Calculated properties

| crystal | system | theory | remark | valence band maximum with respect to the top-surface vacuum level [eV] | conduction band minimum relative to the top vacuum level [eV] |
|---|---|---|---|---|---|
| 6-layer stack of BN in Ab Bc Ca Ab Bc Ca stacking | stacking sequence read from the bottom up, capital letters denote anions | rev-vdW-DF2 | not checked against measurements | -5.339 | -1.607 |